Calculated properties

Calculations on Ni2Pd4Si3(010) surface (space group Amm2, no. 38) (10.6-Å-thick slab) with MACE-MPA-0 (machine-learned potential) yield a surface energy of 1.69 J/m2. With PET-OMat-S (machine-learned potential), we obtain for AlIn2Sb3(11-20) surface (space group P3m1, no. 156) (6.8-Å-thick slab) a surface energy of 0.40 J/m2. Calculations on the (11-20) surface of Sr2AgAuBi2 (space group P-6m2) (7.4 Å film) with PBE+D3(BJ) (remark: doubtful: it includes the strain energy of another functional's geometry) yield a surface energy of 0.87 J/m2. With DFT-PBE, we obtain for cubic calcium fluoride(111) surface (9.4-Å-thick slab) a surface energy of 0.41 J/m2. In the lab, it shows a surface energy of 0.45 J/m² ((111) face, 298 K).